First-principles data

With GGA-PBE, we obtain for orthorhombic Hg5 S2 Se2 Te1 in Imm2, orthorhombic (Imm2 order with 29% unlike pairs) a volume of 30.6 Å³ per atom.